Calculated properties

According to DFT (PBEsol), MgZn2O3 [I-4m2] ((001) biaxial strain, ε = -1%) has a strain energy per atom of 0.902 meV/atom and an average of the two in-plane principal stresses (tension taken as positive) of -1.010 GPa. At the r2SCAN meta-GGA level, ordered Ba0.5Sr0.5HfO3 [R3] ([0001]–[11-20] shear strain: +0.75%) shows a strain energy per atom of 0.119 meV/atom and a stress in shear of 0.328 GPa. At the PBEsol+D3 level, CaMgSe2 [P4/mmm] ((100) biaxial strain, ε = -1.5%) shows a strain energy per atom of 4.114 meV/atom and an average of the two in-plane principal stresses (tension taken as positive) of -1.973 GPa. At the MACE-MPA-0 (machine-learned potential) level, WH [P6_3/mmc] ((0001) biaxial strain, ε = -1.5%) shows a strain energy per atom of 4.820 meV/atom and an average of the two in-plane principal stresses (tension taken as positive) of -5.609 GPa.